Computed values

| crystal | symmetry | case | functional | remark | result |
|---|---|---|---|---|---|
| monoclinic HfO2 | P21/c | Ti on Hf's site next to a vacancy of O, charge +1, spin 1/2, on the O site with 3 Hf at a mean 2.08 Å, about C1 symmetry, nucleus: O with 1 Ti at 2.12 Å and 3 Hf at 2.13 to 2.21 Å, 2.12 Å from the atom with the most spin | r²SCAN on HSE06 geometries | - | ¹⁷O nuclear quadrupole coupling e²Qq/h 0.41 MHz; atomic spin population (Voronoi partitioning) 0.016 electrons |
| quartz (O₂Si) | P3₂21 | B(Si)-Sn(Si) pair, charge 0, spin 1/2, about C1 symmetry, nucleus: O with 1 B at 1.50 Å and 1 Sn at 1.97 Å, with the most spin | DFT-HSE06 | the sign means little, as η is near 1 | ¹⁷O nuclear quadrupole coupling e²Qq/h 7.16 MHz; ηQ 0.97 |
| α-Al₂O₃ | - | As(O), charge 0, spin 1/2, about C2 symmetry, nucleus: O with 4 Al at 1.85 to 1.95 Å, 2.96 Å from the atom with the most spin, mean of 2 alike | r²SCAN on HSE06 geometries | - | ¹⁷O nuclear quadrupole coupling e²Qq/h -2.55 MHz; atomic spin population (Voronoi partitioning) 0.017 electrons |
| A-type La₂O₃ | - | Hᵢ-Oᵢ pair, charge 0, spin 1/2, about Cs symmetry, nucleus: O with 1 O at 2.02 Å and 4 La at 2.32 to 2.54 Å, with the most spin | r²SCAN on HSE06 geometries | this charge is never the stable one | ¹⁷O nuclear quadrupole coupling e²Qq/h -7.05 MHz; atomic spin population (Voronoi partitioning) 0.482 electrons |
| ordered Hf₀.₅Zr₀.₅O₂ | Pc | C(O)-Hᵢ pair, polar orthorhombic phase, Hf and Zr in alternate (001) planes, charge 0, spin 1/2, on the O site with 2 Hf and 1 Zr at a mean 2.11 Å, about C1 symmetry, nucleus: O with 2 Hf at 2.04 to 2.19 Å and 1 Zr at 2.14 Å, 2.63 Å from the atom with the most spin | r²SCAN on HSE06 geometries | this charge is never the stable one | ¹⁷O nuclear quadrupole coupling e²Qq/h 1.26 MHz; atomic spin population (Voronoi partitioning) 0.056 electrons |
| hexagonal GeO₂ | - | Hᵢ, charge 0, spin 1/2, about C1 symmetry, nucleus: O with 2 Ge at 1.74 to 1.82 Å, 1.82 Å from the atom with the most spin | DFT-HSE06 | this charge is never the stable one; the sign means little, as η is near 1 | ¹⁷O nuclear quadrupole coupling e²Qq/h 6.25 MHz; ηQ 0.93 |
| rutile O₂Ti | - | Al(Ti), charge 0, spin 1/2, about C1 symmetry, nucleus: O with 3 Ti at 1.95 to 1.96 Å, 2.73 Å from the atom with the most spin, mean of 2 alike | r²SCAN on HSE06 geometries | - | ¹⁷O nuclear quadrupole coupling e²Qq/h 1.43 MHz; atomic spin population (Voronoi partitioning) 0.026 electrons |
| GaInO₄Zn | P2/m | Li(Zn)-Hᵢ pair, Ga and Zn ordered in rows, charge +1, spin 1/2, about C1 symmetry, nucleus: O with 2 Ga at 1.97 to 1.98 Å and 1 Li at 2.01 Å, with the most spin | r²SCAN on HSE06 geometries | - | ¹⁷O nuclear quadrupole coupling e²Qq/h -7.22 MHz; atomic spin population (Voronoi partitioning) 0.573 electrons |
| HfSiO4 | I41/amd | N on O's site, charge +3, spin 1, about C1 symmetry, nucleus: O with 1 Si at 1.63 Å and 2 Hf at 2.14 to 2.26 Å, 2.5 Å from the atom with the most spin | r²SCAN on HSE06 geometries | this charge is never the stable one; a lower, rearranged state exists | ¹⁷O nuclear quadrupole coupling e²Qq/h -2.46 MHz; atomic spin population (Voronoi partitioning) 0.060 electrons |
| monoclinic Ga₂O₃ | - | P(O), charge +2, spin 1/2, on the O site with 3 Ga at a mean 1.91 Å, about C1 symmetry, nucleus: O with 4 Ga at 1.89 to 2.14 Å, 3.03 Å from the atom with the most spin | r²SCAN on HSE06 geometries | this charge is never the stable one | ¹⁷O nuclear quadrupole coupling e²Qq/h -2.51 MHz; atomic spin population (Voronoi partitioning) 0.046 electrons |
| monoclinic O₂Zr | P2₁/c | Nᵢ, charge -2, spin 1/2, about C1 symmetry, nucleus: O with 3 Zr at 2.04 to 2.15 Å, 2.51 Å from the atom with the most spin | PBEsol on HSE06 geometries | this charge is never the stable one; the sign means little, as η is near 1 | ¹⁷O nuclear quadrupole coupling e²Qq/h -0.91 MHz |
| bixbyite In₂O₃ | Ia-3 | Ga(In)-V(In) pair, charge 0, spin 1/2, on the In site with 6 O at a mean 2.19 Å and the In site with 6 O at a mean 2.19 Å, about C1 symmetry, nucleus: O with 1 O at 1.31 Å and 2 In at 2.44 to 2.47 Å, 1.31 Å from the atom with the most spin | DD-PBE0 on HSE06 geometries | the sign means little, as η is near 1 | ¹⁷O nuclear quadrupole coupling e²Qq/h -13.9 MHz |
| wurtzite OZn | P6₃mc | Cu(Zn)-N(O) pair, charge +2, spin 1, about Cs symmetry, nucleus: O with 4 Zn at 1.92 to 2.02 Å, 3.93 Å from the atom with the most spin | PBEsol on HSE06 geometries | - | ¹⁷O nuclear quadrupole coupling e²Qq/h -0.52 MHz; atomic spin population (Voronoi partitioning) 0.002 electrons |